Calculated properties

Within r²SCAN+rVV10, GaN with dual cation substitution by Mg (8.33%) and Hf (8.33%) in the layered-hexagonal (h-BN-type) phase, layers held planar (in-plane lattice fixed to that of wurtzite (0001) at +2% biaxial strain, one Ga₄₀Mg₄Hf₄N₄₈ special quasirandom structure) (remark: not checked against measurements) is found to have a unit-cell parameter a of 3.293 Å and a unit-cell dimension along the c axis of 4.791 Å. Within r²SCAN+rVV10, rs-AlN with 25 cation% Be and 25 cation% Ti (0 GPa, Al₂₄Be₁₂Ti₁₂N₄₈ quasirandom supercell, single configuration) (remark: not checked against measurements) is found to have a unit-cell parameter a of 4.080 Å. Within r²SCAN+rVV10, rock-salt ZnO with 12.5% In substitution and 6.25% compensating cation vacancies (both per cation site) (0 GPa, Zn₃₉In₆O₄₈ quasirandom supercell, single configuration) (remark: not checked against measurements) is found to have a unit-cell parameter a of 4.307 Å. Within DFT (PBEsol), AlMo₃ in Pm3̄n (Cr₃Si prototype) is found to have an a-axis lattice constant of 4.921 Å. In experiments on it, a = 4.95 Å (A15). polar orthorhombic ZrO₂ (space group Pca2_1) with 6.25% of the cations replaced by Mg and 6.25% by W (0 GPa, Zr₂₈Mg₂W₂O₆₄ quasirandom supercell, single configuration) was studied in DFT (PBEsol) (remark: not checked against measurements), where its unit-cell parameter a equals 5.247 Å, its lattice parameter b equals 5.028 Å and its unit-cell dimension along the c axis equals 5.058 Å. Within r²SCAN+rVV10, rock salt GaN with Ca on 33.3% of the cation sites and Nb on 16.7% of the cation sites (stress-free, one quasi-random Ga24Ca16Nb8N48 cell) (remark: not checked against measurements) is found to have a unit-cell parameter a of 4.568 Å. Within DFT (PBEsol), rs-GaN with 25 cation% Zn and 25 cation% Sn (0 GPa, Ga₂₄Zn₁₂Sn₁₂N₄₈ quasirandom supercell, single configuration) (remark: not checked against measurements) is found to have a unit-cell parameter a of 4.405 Å. Within DFT (r2SCAN), AlN with dual cation substitution by Ga (16.7%) and Y (16.7%) in the layered-hexagonal (h-BN-type) phase, layers held planar (0 GPa, Al₃₂Ga₈Y₈N₄₈ quasirandom supercell, single configuration) (remark: not checked against measurements) is found to have a unit-cell parameter a of 3.412 Å and a unit-cell dimension along the c axis of 4.440 Å. V2AlC in P63/mmc (MAX-phase structure) was studied in DFT (PBEsol), where its a-axis lattice constant equals 2.879 Å and its length of lattice vector c equals 13.030 Å. As measured, it has a = 2.914, c = 13.19 Å (211 MAX phase). Within DFT (PBEsol), rock-salt-structured CaO with Ca-site Zn substitution (4 in 16 f.u.) (single stress-free SQS cell, P1, axes apc ≤ bpc ≤ cpc) (remark: not checked against measurements; functionals give different space groups) is found to have a cell parameter a of 4.598 Å, a b of 4.685 Å, a length of lattice vector c of 4.687 Å, a V/Z of 25.24 Å³ and a maximum lattice angle deviation from 90° of 0.1 deg. rs-AlN with 8.33 cation% Be and 8.33 cation% Sn (0 GPa, Al₄₀Be₄Sn₄N₄₈ quasirandom supercell, single configuration) was studied in DFT (LDA) (remark: not checked against measurements), where its unit-cell parameter a equals 4.061 Å. a (001) superlattice of rock-salt MgO and ZnO (3 and 1 cation planes in turn, stress-free, space group P4/mmm, pseudocubic axes a ≤ b) was studied in r²SCAN+rVV10 (remark: not checked against measurements), where its cell parameter a equals 4.208 Å, its b equals 4.208 Å, its length of lattice vector c equals 4.205 Å and its V/Z equals 18.62 Å³. CuPd in Pm3̄m was studied in RPBE, where its a-axis lattice constant equals 3.046 Å. Measurements on CuPd (Pm-3m) find a = 2.99 Å (CsCl type). Within DFT (PBEsol), AlN with dual cation substitution by Mg (8.33%) and Ti (8.33%) in the layered-hexagonal (h-BN-type) phase, layers held planar (in-plane lattice fixed to that of wurtzite (0001) at +1% biaxial strain, one Al₄₀Mg₄Ti₄N₄₈ special quasirandom structure) (remark: not checked against measurements) is found to have a unit-cell parameter a of 3.187 Å and a unit-cell dimension along the c axis of 4.354 Å. GaN with dual cation substitution by Zn (25%) and Ge (25%) in the layered-hexagonal (h-BN-type) phase, layers held planar (0 GPa, Ga₂₄Zn₁₂Ge₁₂N₄₈ quasirandom supercell, single configuration) was studied in DFT (LDA) (remark: not checked against measurements), where its unit-cell parameter a equals 3.280 Å and its unit-cell dimension along the c axis equals 4.691 Å. rock salt-type Zn₀.₆₇Mg₀.₃₃O:Ca (16.7% of cations) (0 GPa, Zn₂₄Mg₁₆Ca₈O₄₈ quasirandom supercell, single configuration) was studied in DFT (r2SCAN) (remark: not checked against measurements), where its unit-cell parameter a equals 4.346 Å.